Calculated properties

rhombohedral Se₃Ti₂ [R3̄c, #167], +1% biaxial strain in the (0001) plane, other dimensions held | GFN1-xTB (tight binding) | near-Fermi-level density of states (DOS, window half-width ≈ 0.2 eV) 4.123 states/eV per atom | strain energy per atom 2.500 meV per atom | average in-plane normal stress (+ tensile, − compressive) 1.522 GPa
rhombohedral AlBaInPd [R3m, #160] | LDA | near-Fermi-level density of states (DOS, window half-width ≈ 0.2 eV) 0.816 states/eV per atom | Fermi-surface average of v_F 3.943 10⁵ m/s
rhombohedral Ga₂Se₂Te [R3̄m, #166], +1% biaxial strain in the (0001) plane | LDA | near-Fermi-level density of states (DOS, window half-width ≈ 0.2 eV) 0.320 states/eV per atom | strain energy per atom 1.707 meV per atom | average in-plane normal stress (+ tensile, − compressive) 1.228 GPa
tetragonal AgBaGe [P4/nmm, #129] | PBEsol+D3(BJ) | near-Fermi-level density of states (DOS, window half-width ≈ 0.2 eV) 0.745 states/eV per atom
Ta2Nb2Pt [Cm], +2.4% uniaxial strain along [010] | PBEsol | near-Fermi-level density of states (DOS, window half-width ≈ 0.2 eV) 0.793 states/eV per atom | strain energy per atom 5.245 meV per atom | stress along the uniaxial loading direction (positive for tension) 3.898 GPa
tetragonal Ba₂O₆RuSn [P4/mmm, #123] | TASK | near-Fermi-level density of states (DOS, window half-width ≈ 0.2 eV) 0.178 states/eV per atom
MoN [R3m], on the lattice of TiN | PBEsol | near-Fermi-level density of states (DOS, window half-width ≈ 0.2 eV) 0.400 states/eV per atom | Fermi-surface average of v_F 5.956 10⁵ m/s | direction-averaged ω_p 6.469 eV | bare in-plane plasma frequency ω_p,ab 7.417 eV | Drude plasma energy ħω_p along the c axis 3.940 eV | direction-averaged resistivity scaling figure of merit (ρ_0λ) 7.446 10⁻¹⁶ Ω m²
cubic Cu₄MgSc [F4̄3m, #216], -2% uniaxial strain along [111] | WC | near-Fermi-level density of states (DOS, window half-width ≈ 0.2 eV) 0.529 states/eV per atom
orthorhombic As₄SbY₅ [Immm, #71], on the lattice of Sc5SbAs4 | PBEsol | near-Fermi-level density of states (DOS, window half-width ≈ 0.2 eV) 0.151 states/eV per atom
trigonal Al₃As₂InN₂ [P3m1, #156] | r2SCAN | near-Fermi-level density of states (DOS, window half-width ≈ 0.2 eV) 0.072 states/eV per atom
L10 AuCu, -2.4% uniaxial strain along [001] | N12 | near-Fermi-level density of states (DOS, window half-width ≈ 0.2 eV) 0.290 states/eV per atom
tetragonal Mg₂NiSc₂ [I4/mmm, #139] | r2SCAN | near-Fermi-level density of states (DOS, window half-width ≈ 0.2 eV) 0.503 states/eV per atom
tetragonal Ru₄TaTi₃ [P4/mmm, #123] | HISS | near-Fermi-level density of states (DOS, window half-width ≈ 0.2 eV) 0.193 states/eV per atom
rhombohedral F₆MnV [R3̄, #148] | r2SCAN (remark: doubtful: the run may have ended in a false, metastable or unconverged electronic or spin state) | near-Fermi-level density of states (DOS, window half-width ≈ 0.2 eV) 0.499 states/eV per atom | spin polarisation near the Fermi level 100 %
B2 MnPd [Pm3̄m, #221], +5.4% shear strain between [110] and [001] | HSE03 (remark: not the ground state) | near-Fermi-level density of states (DOS, window half-width ≈ 0.2 eV) 0.424 states/eV per atom | spin polarisation near the Fermi level -32.26 % | largest atomic spin magnetic moment 4.464 μ_B | strain energy per atom 10.70 meV per atom | shearing stress 4.012 GPa; vs experiment: unstrained MnPd (P4/mmm): ordered moment = 4.4 μB (for Mn, neutron diffraction)
tetragonal Au₂SbSc [P4/mmm, #123] | HSE06 | near-Fermi-level density of states (DOS, window half-width ≈ 0.2 eV) 0.331 states/eV per atom | Fermi-surface average of v_F 7.133 10⁵ m/s